## MoSeTe (space group P63mc), sheet, 3 layers
r2SCAN+rVV10 results
average nearest-neighbor distance ⟨dNN⟩: 2.602 Å
thickness t measured between outermost atomic centres: 17.14 Å
mean spacing of neighbouring layers: 6.841 Å

## NaInSe2 (space group R-3m), (11-20) surface, 6.0 Å film
PBEsol results
ionization potential (IP): 4.70 eV

## LaIr3 (space group R-3m)
r²SCAN results
density of states within about 0.4 eV of the Fermi energy: 0.821 states/eV per atom

## tetragonal FeO (space group P4₂/mmc), (101) surface plane, 4.9 Å thick
PBE results
remark: not the ground state
surface energy: 0.13 J m⁻²

## L12 CuPd₃
MEAM (force field) results
V/N: 13.8 A^3/atom

## tetragonal Zn₆STe₅ (space group P4̄m2), V_Zn× (site 2 of 3), 24-atom supercell
r²SCAN results
mean outward displacement of first-shell atoms from the defect site: -0.127 Å
largest host-atom relaxation distance: 0.139 Å

## trigonal NiAl₂ (space group P3̄m1), V_Al×, 27-atom supercell
WC results
density of states within about 0.4 eV of the Fermi energy: 0.459 states/eV per atom

## cubic MnFeAuAl (space group F4̄3m), V_Au×, 32-atom cell, μi = μi(pure element)
SevenNet-0 (machine-learned potential) results
formation energy: 0.66 eV